| Formula | Space group | Case | Theory | Remark | Result | observed |
|---|---|---|---|---|---|---|
| Cu2GeS3 | Imm2 | Pb substituting for Cu, 1 in 10 | HSE06 | - | ΔE_sub 1.61 eV | - |
| Cd2SPo | I-42d, no. 122 | - | PBEsol | - | heat of formation -0.37 eV atom⁻¹ | - |
| calcite-type FeBO3 | R-3c | - | LAK | - | largest atomic spin magnetic moment 4.162 μB | ordered moment = 4.7 μB (for Fe, 77 K) |
| Pt4Cu3Sn | I4/mmm, no. 139 | neutral nitrogen interstitial, 32-atom supercell | HSEsol | - | density of electronic states g(E) within roughly 0.4 eV on either side of the Fermi level 0.277 states/eV per atom | - |
| IrCo2Ag | R-3m, no. 166 | - | r²SCAN | - | density of electronic states g(E) within roughly 0.2 eV on either side of the Fermi level 0.811 states/eV per atom; spin polarization near the Fermi level -39.82 %; largest atomic spin magnetic moment 2.006 μB | - |
| Mg2YPd3 | P4/mmm | Ca substituting for Y, 1 in 4 | MS0 | - | density of electronic states g(E) within roughly 0.4 eV on either side of the Fermi level 0.401 states/eV per atom | - |
| SrHN | Cmcm, no. 63 | oxygen replacing nitrogen, 1 in every 16 substituted | r²SCAN | - | a-axis length 5.202 angstrom; unit-cell parameter b 6.440 angstrom; unit-cell parameter c 5.448 angstrom; avg. dopant–NN distance 0.982 angstrom; relative variation of the volume per atom 1.472 % | - |
| NiTeO | P4/nmm, no. 129 | palladium replacing nickel, 1 in every 8 substituted | r²SCAN | - | density of electronic states g(E) within roughly 0.4 eV on either side of the Fermi level 0.674 states/eV per atom | - |
| CaYO4(010) surface | Cm, no. 8 | 7.5 Å thick | MACE-MPA-0 (machine-learned potential) | - | specific surface energy 0.79 J/m2 | - |
| VMoF6(10-10) surface | R-3, no. 148 | 7.4 Å thick | HSE06 | - | EA 5.91 eV | - |
| Mo2Se3Te | P-1 | - | HISS | - | density of electronic states g(E) within roughly 0.4 eV on either side of the Fermi level 0.124 states/eV per atom | - |
| Ir7Zn | Fm-3m, no. 225 | neutral carbon interstitial, 32-atom supercell | SCAN+rVV10 | doubtful | density of electronic states g(E) within roughly 0.4 eV on either side of the Fermi level 0.728 states/eV per atom | - |
| V3W2Al | P4/mmm, no. 123 | neutral tungsten on the aluminum site, 24-atom supercell | r²SCAN | - | density of electronic states g(E) within roughly 0.4 eV on either side of the Fermi level 0.780 states/eV per atom | - |
| RuBiSb(010) surface | P2_1/c, no. 14 | 6.8 Å thick | MACE-MPA-0 (machine-learned potential) | - | specific surface energy 0.80 J/m2 | - |
| BaPdSiGe2(100) surface | I4mm, no. 107 | 6.8 Å thick | r²SCAN | - | vacuum work function 3.61 eV | - |
| Pd3Ag2S | P4_132, no. 213 | neutral sulfur on the palladium site, 24-atom cell, chemical potentials of the pure elements | PBEsol | - | defect formation energy 1.24 eV | - |